Simulation summary

Formula & Method & Remark & Result \\
\hline
CuZn(110)/thortveitite-structured Y$_{2}$Si$_{2}$O$_{7}$(111) & r2SCAN+rVV10 with HSE06 band edges & - & electron injection barrier 2.62 eV \\
AlP(111)A [F-43m]/InSe(0001) [R3m] & r2SCAN+rVV10 & - & work of separation per unit area 0.60 J m-2; shortest interatomic distance across the interface 2.22 Å; interfacial dipole -0.23 eV \\
Ru$_{3}$Re/amorphous Al$_{2}$O$_{3}$ gate stack & r2SCAN with HSE06 band edges & a learned potential made the glass; doubtful & hole injection barrier 3.943 eV \\
YGe(010) [Cmcm]/Si$_{3}$N$_{4}$(10-10) [P6$_{3}$/m] & r2SCAN+rVV10 & this method failed a lab check: work of separation & work of separation per unit area 2.46 J m-2 \\
CdSnP$_{2}$(101) [I-42d] on an AgInS$_{2}$(101) [I-42d] substrate, coincidence cell 2 & DFT-HSE06 & this method missed its lab check & valence band discontinuity ΔE$_{v}$ (positive if higher in CdSnP$_{2}$) 0.45 eV; conduction band discontinuity ΔE$_{c}$ (positive if higher in CdSnP$_{2}$) 0.20 eV \\
GeTe(111) [Fm-3m] contacted by Sb(0001) [R-3m] & r2SCAN+rVV10 with HSE06 band edges & this method failed a lab check: a barrier's change between two metals on one substrate & electron injection barrier 0.13 eV; hole injection barrier 0.15 eV \\
FePt(100) [P4/mmm]/YGa$_{2}$(11-20) [P6/mmm] & r2SCAN+rVV10 & - & work of separation per unit area 3.90 J m-2; shortest interatomic distance across the interface 2.41 Å; CPD 0.48 eV \\
Mg$_{2}$Ge(111) [Fm-3m]/InSiTe$_{3}$(0001) [P-31m] & r2SCAN+rVV10 & - & work of separation per unit area 0.44 J m-2; shortest interatomic distance across the interface 2.89 Å; interfacial dipole -1.22 eV \\
largely disordered IrZr/amorphous HfO$_{2}$ gate stack, with 2 O/nm² at the interface & r2SCAN with HSE06 band edges & a learned potential made the glass; doubtful & hole injection barrier 4.116 eV \\
ZnSe/Ga0.0625Al0.9375As heterojunction on a (110) Ga0.0625Al0.9375As substrate & HSE06 + spin-orbit coupling & - & valence band discontinuity ΔE$_{v}$ (positive if higher in ZnSe) -0.528 eV; computed band gap E$_{g}$ of ZnSe 2.295 eV; computed band gap E$_{g}$ of Ga0.0625Al0.9375As 1.989 eV \\
AlSb(001) covered by Mo$_{3}$P & DFT-r2SCAN & - & γ$_{int}$ 1.15 J m-2 \\
PdSi(011) [Pnma]/NbSe$_{3}$(10-2) [P2$_{1}$/m] & r2SCAN+rVV10 & - & work of separation per unit area 0.79 J m-2; shortest interatomic distance across the interface 2.29 Å; CPD 0.13 eV \\
CuBr(110) [F-43m]/CuGaSe$_{2}$(110) [I-42d] & r2SCAN+rVV10 & - & work of separation per unit interface area 0.65 J m-2; shortest interatomic distance across the interface 2.31 Å; interfacial dipole 0.02 eV \\
amorphous Al$_{0.9}$Hf$_{0.1}$O$_{1.55}$/GaAs & r2SCAN with hybrid band edges & a learned potential made the glass; this method failed its lab check & CBO (Al$_{0.9}$Hf$_{0.1}$O$_{1.55}$ relative to GaAs) 2.441 eV; VBO (barrier for holes) 3.434 eV \\
TmOI(001) [P4/nmm] contacted by Nb$_{6}$C$_{5}$(110) [C2/m] & r2SCAN+rVV10 with HSE06 band edges & this method failed a lab check: a barrier's change between two metals on one substrate; 4f levels left out & electron injection barrier 0.55 eV; hole injection barrier 3.46 eV \\
stack of two TiVSe$_{4}$ monolayers & r2SCAN+rVV10 & - & normal stiffness 65.5 GPa/nm; interlayer shear force constant per unit area 23.6 GPa/nm; interlayer gap between outermost atomic planes 3.044 Å \\